DFT results

DFT (r2SCAN) gives TiV3 (space group P4/nmm) a spin polarization P of the electric current (P < 0 for minority spin) of 0.00 %, a lowest Drude plasma frequency in any crystal direction of 2.34 eV, a largest plasma energy ħω_p along any direction of 3.98 eV, a ρλ figure of merit of 10.5 10⁻¹⁶ Ω m², a resistivity–mean free path product along the most favorable axis of 8.1 10⁻¹⁶ Ω m² and a ρ0λ along the worst transport axis of 25.2 10⁻¹⁶ Ω m².
DFT (r2SCAN) gives Tc2Si (space group Pnma) a spin polarization P of the electric current (P < 0 for minority spin) of 0.00 %, a lowest Drude plasma frequency in any crystal direction of 2.46 eV, a largest plasma energy ħω_p along any direction of 4.24 eV, a ρλ figure of merit of 12.3 10⁻¹⁶ Ω m², a resistivity–mean free path product along the most favorable axis of 7.8 10⁻¹⁶ Ω m² and a ρ0λ along the worst transport axis of 19.9 10⁻¹⁶ Ω m².
DFT (r2SCAN) gives Hf2MoIr (space group Fm-3m) a spin polarization P of the electric current (P < 0 for minority spin) of 0.00 %, a lowest Drude plasma frequency in any crystal direction of 5.36 eV, a largest plasma energy ħω_p along any direction of 5.36 eV, a ρλ figure of merit of 9.3 10⁻¹⁶ Ω m², a resistivity–mean free path product along the most favorable axis of 9.3 10⁻¹⁶ Ω m² and a ρ0λ along the worst transport axis of 9.3 10⁻¹⁶ Ω m².
DFT (r2SCAN) gives CuAl2-type NiTa2 a spin polarization P of the electric current (P < 0 for minority spin) of 0.00 %, a lowest Drude plasma frequency in any crystal direction of 3.66 eV, a largest plasma energy ħω_p along any direction of 4.40 eV, a ρλ figure of merit of 11.1 10⁻¹⁶ Ω m², a resistivity–mean free path product along the most favorable axis of 9.1 10⁻¹⁶ Ω m² and a ρ0λ along the worst transport axis of 12.5 10⁻¹⁶ Ω m².
r2SCAN+rVV10 gives Hf3GeN (space group Cmcm, orthorhombic) a spin polarization P of the electric current (P < 0 for minority spin) of 0.00 %, a root-mean-square Fermi speed ⟨v_F²⟩^(1/2) of 4.20 10⁵ m/s, a lowest Drude plasma frequency in any crystal direction of 2.46 eV, a ρλ figure of merit of 19.0 10⁻¹⁶ Ω m², a resistivity–mean free path product along the most favorable axis of 11.5 10⁻¹⁶ Ω m² and a ρ0λ along the worst transport axis of 32.3 10⁻¹⁶ Ω m².
DFT (r2SCAN) predicts that PtSrGe2 (space group Cmcm, orthorhombic) has a spin polarization P of the electric current (P < 0 for minority spin) of 0.00 %, a lowest Drude plasma frequency in any crystal direction of 3.70 eV, a largest plasma energy ħω_p along any direction of 4.78 eV, a ρλ figure of merit of 18.3 10⁻¹⁶ Ω m², a resistivity–mean free path product along the most favorable axis of 16.4 10⁻¹⁶ Ω m² and a ρ0λ along the worst transport axis of 24.1 10⁻¹⁶ Ω m².
r2SCAN+rVV10 predicts that LiSb4Te7 (space group P3m1, trigonal) has a spin polarization P of the electric current (P < 0 for minority spin) of 0.00 %, a root-mean-square Fermi speed ⟨v_F²⟩^(1/2) of 2.47 10⁵ m/s, a lowest Drude plasma frequency in any crystal direction of 1.07 eV, a ρλ figure of merit of 59.7 10⁻¹⁶ Ω m², a resistivity–mean free path product along the most favorable axis of 49.8 10⁻¹⁶ Ω m² and a ρ0λ along the worst transport axis of 98.5 10⁻¹⁶ Ω m².
DFT (r2SCAN) predicts that Ru2ScP2 (space group I4/mmm, tetragonal) has a spin polarization P of the electric current (P < 0 for minority spin) of 0.00 %, a lowest Drude plasma frequency in any crystal direction of 3.87 eV, a largest plasma energy ħω_p along any direction of 5.26 eV, a ρλ figure of merit of 15.3 10⁻¹⁶ Ω m², a resistivity–mean free path product along the most favorable axis of 11.3 10⁻¹⁶ Ω m² and a ρ0λ along the worst transport axis of 18.5 10⁻¹⁶ Ω m².
DFT (r2SCAN) predicts that AgSrGe (space group P-6m2, hexagonal) has a spin polarization P of the electric current (P < 0 for minority spin) of 0.00 %, a lowest Drude plasma frequency in any crystal direction of 3.66 eV, a largest plasma energy ħω_p along any direction of 5.61 eV, a ρλ figure of merit of 19.3 10⁻¹⁶ Ω m², a resistivity–mean free path product along the most favorable axis of 12.1 10⁻¹⁶ Ω m² and a ρ0λ along the worst transport axis of 27.6 10⁻¹⁶ Ω m².
DFT (r2SCAN) predicts that Ga4ZnCa (space group Cmcm, orthorhombic) has a spin polarization P of the electric current (P < 0 for minority spin) of 0.00 %, a lowest Drude plasma frequency in any crystal direction of 4.71 eV, a largest plasma energy ħω_p along any direction of 5.96 eV, a ρλ figure of merit of 15.8 10⁻¹⁶ Ω m², a resistivity–mean free path product along the most favorable axis of 13.2 10⁻¹⁶ Ω m² and a ρ0λ along the worst transport axis of 18.9 10⁻¹⁶ Ω m².
DFT (r2SCAN) gives RuGe2 (space group C2/m, monoclinic) a spin polarization P of the electric current (P < 0 for minority spin) of 0.00 %, a lowest Drude plasma frequency in any crystal direction of 0.84 eV, a largest plasma energy ħω_p along any direction of 1.61 eV, a ρλ figure of merit of 90.4 10⁻¹⁶ Ω m², a resistivity–mean free path product along the most favorable axis of 57.4 10⁻¹⁶ Ω m² and a ρ0λ along the worst transport axis of 140.8 10⁻¹⁶ Ω m².
DFT (r2SCAN) predicts that YAuAl2 (space group Cmcm) has a spin polarization P of the electric current (P < 0 for minority spin) of 0.00 %, a lowest Drude plasma frequency in any crystal direction of 3.50 eV, a largest plasma energy ħω_p along any direction of 3.83 eV, a ρλ figure of merit of 24.8 10⁻¹⁶ Ω m², a resistivity–mean free path product along the most favorable axis of 21.9 10⁻¹⁶ Ω m² and a ρ0λ along the worst transport axis of 29.5 10⁻¹⁶ Ω m².